DFT results

## cyclo-CH2CH2CH2CH2CH2CH adsorption structure on Rh(211)
rev-vdW-DF2 results
shortest C-Rh distance (adsorbate C, surface Rh): 2.09 Å
shortest H-Rh distance (adsorbate H, surface Rh): 1.88 Å
length of the C–H bond in the adsorbed state: 1.17 Å
longest intra-adsorbate C-C bond length: 1.54 Å

## CHNH adsorbate on the Al/Rh-terminated RhAl(110) facet
rev-vdW-DF2 results
shortest C-Rh distance (adsorbate C, surface Rh): 2.03 Å
shortest N-Al distance (adsorbate N, surface Al): 1.95 Å
shortest N-Rh distance (adsorbate N, surface Rh): 2.27 Å
length of the C–H bond in the adsorbed state: 1.10 Å
length of the C–N bond in the adsorbed state: 1.36 Å
length of the N–H bond in the adsorbed state: 1.03 Å

## CH2CCH2* on the Si-terminated RhSi(011) surface (MnP structure type, axes b < a < c)
rev-vdW-DF2 results
shortest C-Rh distance (adsorbate C, surface Rh): 2.27 Å
shortest C-Si distance (adsorbate C, surface Si): 1.92 Å
longest intra-adsorbate C-H bond length: 1.10 Å
longest intra-adsorbate C-C bond length: 1.53 Å